Computed values

## Zn2SnO4 (P4122) with Mo at 3.1×10²¹ cm⁻³ on 12.5% of Zn sites, periodic array of neutral dopants, site beside 6 O, at the undoped r2SCAN lattice, no spin-orbit coupling
HSE06 on r²SCAN geometries results
remark: not checked against measurements; the valence band edge is ill-defined
mean energy of the minority-spin Mo d level in the conduction band (above the valence band edge): 6.11 eV
bottom of the minority-spin Mo d level in the conduction band (above the valence band edge): 5.41 eV
top of the minority-spin Mo d level in the conduction band (above the valence band edge): 6.52 eV
filling of the minority-spin Mo d level in the conduction band: 0.0 %
share on Mo of the minority-spin Mo d level in the conduction band: 66 %

## Mo-doped MgZnO2 (Pmc2₁), 12.5% Mo_Zn, 2.6×10²¹ cm⁻³, ordered alloy, periodic array of neutral dopants, at the undoped r2SCAN lattice, site symmetry m, no spin-orbit coupling
r²SCAN results
remark: not checked against measurements; the host is distorted throughout the cell; another form is close in energy, and other methods may prefer it; the valence band edge is ill-defined
mean energy of the minority-spin Mo d level in the conduction band (above the valence band edge): 5.03 eV
bottom of the minority-spin Mo d level in the conduction band (above the valence band edge): 3.90 eV
top of the minority-spin Mo d level in the conduction band (above the valence band edge): 7.86 eV
filling of the minority-spin Mo d level in the conduction band: 0.0 %
share on Mo of the minority-spin Mo d level in the conduction band: 57 %

## MgZnO2 (Pmc21) with Mo on 6.25% of the Mg sites (1.3×10²¹ cm⁻³), ordered alloy, periodic array of neutral dopants, at the undoped r2SCAN lattice, site symmetry 1, no spin-orbit coupling
TASK on r²SCAN geometries results
remark: not checked against measurements; another form is close in energy, and other methods may prefer it; its carriers are neither clearly free nor bound
mean energy of the minority-spin Mo d level in the conduction band (above the valence band edge): 6.80 eV
bottom of the minority-spin Mo d level in the conduction band (above the valence band edge): 6.24 eV
top of the minority-spin Mo d level in the conduction band (above the valence band edge): 8.10 eV
filling of the minority-spin Mo d level in the conduction band: 0.0 %
share on Mo of the minority-spin Mo d level in the conduction band: 55 %